Simulation summary

crystal	system	method	remark	result
amorphous 3:2:1 indium-gallium-zinc oxide	O atom (bonded to 2 In and 2 Ga; 2.51 Å from the defect) at an O vacancy holding one H (charge -1; as H on metal; the missing O was bonded to 2 In and 1 Ga; nearest metals Ga at 1.9 Å, In at 2.3 Å, In at 2.3 Å, In at 3.3 Å and In at 3.5 Å)	HSE06 on r2SCAN geometries	such values missed their lab check; a learned potential made the glass; it may ionize in a larger cell; metals trap two of the electrons, and in HSE06 such forms are almost never as stable as charge +1	quadrupole coupling C_Q of ¹⁷O -1.88 MHz
a-GaZnO (Ga:Zn = 1:1)	O atom (bonded to 2 Ga and 1 Zn; 3.61 Å from the defect) at an O vacancy with one H 2.5 Å away (charge -1; as H on metal; the missing O was bonded to 1 Ga and 2 Zn; the metals nearest to the vacant site are Ga at 1.6 Å, Zn at 1.7 Å, Zn at 2.2 Å, Ga at 2.9 Å and Ga at 3.3 Å)	HSE06 on r2SCAN geometries	such values missed their lab check; a learned potential made the glass; metals trap two of the electrons	quadrupole coupling C_Q of ¹⁷O -4.04 MHz
amorphous In-Ga-Zn oxide (In:Ga:Zn = 5:1:6)	O atom (bonded to 3 In and 1 Zn; 2.89 Å from the defect) at interstitial H (charge +1; as a hydroxyl; nearest metals In at 2.6 Å, Zn at 2.7 Å, In at 2.8 Å, In at 2.8 Å and Ga at 2.9 Å)	HSE06 on r2SCAN geometries	such values missed their lab check; a learned potential made the glass	quadrupole coupling C_Q of ¹⁷O 1.91 MHz
a-InGaO (In:Ga = 2:1)	O atom (bonded to 4 In; to 3 In without the defect; 1.98 Å from the defect) at interstitial H (charge -1; as a hydroxyl; nearest metals Ga at 2.4 Å, In at 2.5 Å, In at 2.7 Å, In at 2.9 Å and In at 3.0 Å)	LAK on r2SCAN geometries	such values missed their lab check; a learned potential made the glass; the structure isn't a minimum in HSE06; it may ionize in a larger cell; metals trap two of the electrons, and in HSE06 such forms are almost never as stable as charge +1	quadrupole coupling C_Q of ¹⁷O 3.16 MHz
a-GaZnO (Ga:Zn = 2:1)	O atom (bonded to 3 Ga; to 3 Ga and 1 Zn without the defect; 2.96 Å from the defect) at interstitial H (charge +1; as a hydroxyl; nearest metals Ga at 2.3 Å, Ga at 2.4 Å, Ga at 2.6 Å, Ga at 3.3 Å and Ga at 3.3 Å)	r2SCAN	such values missed their lab check; a learned potential made the glass	quadrupole coupling C_Q of ¹⁷O 5.32 MHz; field-gradient asymmetry η 0.54
a-InZnO (In:Zn = 2:1)	O atom (bonded to 3 In; 1.95 Å from the defect) at interstitial H (charge +1; as a hydroxyl; nearest metals In at 2.7 Å, In at 2.8 Å, Zn at 2.8 Å, In at 2.9 Å and In at 3.1 Å)	r2SCAN	such values missed their lab check; a learned potential made the glass	quadrupole coupling C_Q of ¹⁷O 2.84 MHz; field-gradient asymmetry η 0.39
amorphous 2:1:3 indium-gallium-zinc oxide	O atom (bonded to 2 In and 2 Zn; 2.94 Å from the defect) at an O vacancy with one H 2.2 Å away (charge -1; as H on metal; the missing O was bonded to 1 Ga and 2 Zn; the metals nearest to the vacant site are In at 1.6 Å, In at 1.8 Å, Ga at 2.5 Å, Zn at 2.6 Å and Zn at 3.2 Å)	HSE06 on r2SCAN geometries	such values missed their lab check; a learned potential made the glass; the structure isn't a minimum in HSE06; metals trap two of the electrons, and in HSE06 such forms are almost never as stable as charge +1; includes a lasting rearrangement of the glass	quadrupole coupling C_Q of ¹⁷O 2.12 MHz
a-GaZnO (Ga:Zn = 1:5)	O atom (bonded to 4 Zn; 2.88 Å from the defect) at an O vacancy (charge +2; the missing O was bonded to 1 Ga and 3 Zn; nearest metals Zn at 2.3 Å, Zn at 2.4 Å, Zn at 2.5 Å, Ga at 3.1 Å and Zn at 3.4 Å)	HSE06 on r2SCAN geometries	such values missed their lab check; a learned potential made the glass; includes a lasting rearrangement of the glass	quadrupole coupling C_Q of ¹⁷O -0.89 MHz
amorphous In-Ga-Zn oxide (In:Ga:Zn = 2:3:1)	O atom (bonded to 2 In and 2 Ga; 3.75 Å from the defect) at an O vacancy holding one H (charge -1; as H on metal; the missing O was bonded to 1 In and 2 Ga; nearest metals In at 1.8 Å, Ga at 1.8 Å, Ga at 2.4 Å, Zn at 2.8 Å and In at 2.9 Å)	r2SCAN	such values missed their lab check; a learned potential made the glass; metals trap two of the electrons, and in HSE06 such forms are almost never as stable as charge +1	quadrupole coupling C_Q of ¹⁷O 3.88 MHz; field-gradient asymmetry η 0.89
a-InZnO (In:Zn = 5:1)	O atom (bonded to 4 In at 2.18 to 2.29 Å), no defects, quench #5	r2SCAN	such values missed their lab check; a learned potential made the glass; the sign means little, as η is near 1	quadrupole coupling C_Q of ¹⁷O 2.09 MHz; field-gradient asymmetry η 1
amorphous 1:2:1 indium-gallium-zinc oxide	O atom (bonded to 2 In, 1 Ga and 1 Zn; to 1 In, 1 Ga and 1 Zn without the defect; 2.86 Å from the defect) at interstitial H (charge -1; as a hydroxyl; nearest metals Zn at 2.3 Å, Zn at 2.4 Å, Zn at 2.6 Å, Ga at 2.8 Å and Ga at 3.5 Å)	r2SCAN	such values missed their lab check; a learned potential made the glass; metals trap two of the electrons, and in HSE06 such forms are almost never as stable as charge +1; includes a lasting rearrangement of the glass	quadrupole coupling C_Q of ¹⁷O 3.37 MHz; field-gradient asymmetry η 0.34
a-InGaO (In:Ga = 1:2)	O atom (bonded to 1 In and 2 Ga; 3.99 Å from the defect) at an O vacancy (charge +2; the missing O was bonded to 3 Ga; nearest metals Ga at 1.9 Å, Ga at 2.1 Å, Ga at 2.4 Å, Ga at 3.1 Å and In at 3.3 Å)	LAK on r2SCAN geometries	such values missed their lab check; a learned potential made the glass	quadrupole coupling C_Q of ¹⁷O 4.40 MHz
amorphous 2:1:1 indium-gallium-zinc oxide	O atom (bonded to 1 Ga and 2 Zn; to 2 Ga and 2 Zn without the defect; 2.58 Å from the defect) at an O vacancy (charge +2; the missing O was bonded to 1 In, 2 Ga and 1 Zn; nearest metals In at 1.9 Å, Ga at 2.2 Å, Zn at 2.2 Å, Ga at 2.3 Å and Zn at 2.9 Å)	r2SCAN	such values missed their lab check; a learned potential made the glass	quadrupole coupling C_Q of ¹⁷O 2.78 MHz; field-gradient asymmetry η 0.43
a-InZnO (In:Zn = 1:2)	O atom (bonded to 4 Zn; 3.37 Å from the defect) at interstitial H (charge -1; as H on metal; nearest metals Zn at 1.7 Å, Zn at 1.7 Å, Zn at 2.6 Å, Zn at 2.7 Å and Zn at 2.9 Å)	HSE06 on r2SCAN geometries	such values missed their lab check; a learned potential made the glass; usually not the lowest form at this charge; includes a lasting rearrangement of the glass	quadrupole coupling C_Q of ¹⁷O -3.23 MHz
a-GaZnO (Ga:Zn = 1:2)	O atom (bonded to 2 Ga and 1 Zn; 3.92 Å from the defect) at an O vacancy holding one H (charge +1; as H on metal; the missing O was bonded to 1 Ga and 2 Zn; nearest metals Ga at 1.7 Å, Zn at 2.0 Å, Zn at 2.1 Å, Ga at 3.0 Å and Zn at 3.4 Å)	r2SCAN	such values missed their lab check; a learned potential made the glass	quadrupole coupling C_Q of ¹⁷O 4.46 MHz; field-gradient asymmetry η 0.50
a-InGaO (In:Ga = 1:5)	O atom (bonded to 3 Ga; 3.49 Å from the defect) at an O vacancy with one H 4.1 Å away (charge +1; as H on metal; the missing O was bonded to 3 Ga; the metals nearest to the vacant site are Ga at 2.2 Å, Ga at 2.6 Å, Ga at 2.9 Å, Ga at 3.1 Å and Ga at 3.1 Å)	LAK on r2SCAN geometries	such values missed their lab check; a learned potential made the glass	quadrupole coupling C_Q of ¹⁷O 6.07 MHz
amorphous 1:1:2 indium-gallium-zinc oxide	O atom (bonded to 1 Ga and 3 Zn; 2.56 Å from the defect) at an O vacancy holding two H (charge 0; as two H on metals; the missing O was bonded to 2 In and 2 Zn; nearest metals Zn at 1.8 Å, In at 2.2 Å, In at 2.4 Å, Zn at 2.6 Å and Ga at 3.3 Å)	r2SCAN	such values missed their lab check; a learned potential made the glass	quadrupole coupling C_Q of ¹⁷O 2.42 MHz; field-gradient asymmetry η 0.57
InGaZnO4 (amorphous, quench rate = 3 K/ps)	O atom (bonded to 1 In, 1 Ga and 1 Zn; 3.43 Å from the defect) at an O vacancy holding one H (charge -1; as H on metal; the missing O was bonded to 2 Ga and 2 Zn; nearest metals Ga at 1.6 Å, Zn at 1.7 Å, Zn at 2.0 Å, Ga at 2.5 Å and Zn at 3.4 Å)	LAK on r2SCAN geometries	such values missed their lab check; a learned potential made the glass; it may ionize in a larger cell; metals trap two of the electrons, and in HSE06 such forms are almost never as stable as charge +1	quadrupole coupling C_Q of ¹⁷O 5.11 MHz
amorphous 1:4:1 indium-gallium-zinc oxide	O atom (neighbours Ga at 1.86 Å (which has 4 O), Ga at 1.94 Å (4 O), Zn at 2.07 Å (5 O), In at 2.35 Å (6 O); 3.4 Å from the defect) at an O vacancy holding one H (charge -1; as H on metal; the missing O was bonded to 1 In and 2 Ga; nearest metals In at 1.8 Å, Ga at 1.8 Å, Ga at 2.4 Å, Ga at 3.2 Å and Ga at 3.3 Å)	HSE06 on r2SCAN geometries	such values missed their lab check; a learned potential made the glass; metals trap two of the electrons, and in HSE06 such forms are almost never as stable as charge +1	quadrupole coupling C_Q of ¹⁷O 2.96 MHz; field-gradient asymmetry η 0.45
amorphous In-Ga-Zn oxide (In:Ga:Zn = 1:3:6)	O atom (bonded to 1 In, 1 Ga and 1 Zn; 3.37 Å from the defect) at an O vacancy (charge 0; the missing O was bonded to 1 Ga and 3 Zn; nearest metals Ga at 1.4 Å, Zn at 1.7 Å, Zn at 1.8 Å, Zn at 2.5 Å and Zn at 3.5 Å)	r2SCAN	such values missed their lab check; a learned potential made the glass	quadrupole coupling C_Q of ¹⁷O 4.86 MHz; field-gradient asymmetry η 0.34
a-InZnO (In:Zn = 1:5)	O atom (bonded to 2 In and 2 Zn; 3.62 Å from the defect) at an O vacancy holding one H (charge -1; as H on metal; the missing O was bonded to 1 In and 3 Zn; nearest metals Zn at 1.8 Å, Zn at 2.0 Å, Zn at 2.2 Å, In at 2.7 Å and Zn at 3.0 Å)	HSE06 on r2SCAN geometries	such values missed their lab check; a learned potential made the glass; it may ionize in a larger cell; metals trap two of the electrons, and in HSE06 such forms are almost never as stable as charge +1; includes a lasting rearrangement of the glass; the sign means little, as η is near 1	quadrupole coupling C_Q of ¹⁷O -1.72 MHz
amorphous 2:1:2 indium-gallium-zinc oxide	O atom (bonded to 2 In and 1 Zn; 1.73 Å from the defect) at interstitial H (charge -1; as a hydroxyl; nearest metals Zn at 2.5 Å, In at 2.8 Å, In at 3.0 Å, In at 3.1 Å and Zn at 3.2 Å)	LAK on r2SCAN geometries	such values missed their lab check; a learned potential made the glass; metals trap two of the electrons, and in HSE06 such forms are almost never as stable as charge +1	quadrupole coupling C_Q of ¹⁷O 2.79 MHz
amorphous 3:1:1 indium-gallium-zinc oxide	O atom (bonded to 3 In and 1 Zn at 1.99 to 2.37 Å), no defects, quench #5	r2SCAN	such values missed their lab check; a learned potential made the glass	quadrupole coupling C_Q of ¹⁷O -2.72 MHz; field-gradient asymmetry η 0.37
amorphous 3:1:2 indium-gallium-zinc oxide	O atom (bonded to 4 In; 2.75 Å from the defect) at an O vacancy with one H 3.3 Å away (charge -1; as H on metal; the missing O was bonded to 3 In and 1 Zn; the metals nearest to the vacant site are In at 1.7 Å, In at 2.1 Å, In at 2.5 Å, In at 2.7 Å and Zn at 3.7 Å)	HSE06 on r2SCAN geometries	such values missed their lab check; a learned potential made the glass; it may ionize in a larger cell; metals trap two of the electrons, and in HSE06 such forms are almost never as stable as charge +1	quadrupole coupling C_Q of ¹⁷O 2.78 MHz